Cs2Hg2Sb2Se3S3 [Cm]
functional: LDA
remark: doubtful: the cell and its end members may not have kept one structure
energy of mixing from CsHgSbSe3 and CsHgSbS3 in the Cmc21 structure: 13.53 meV/atom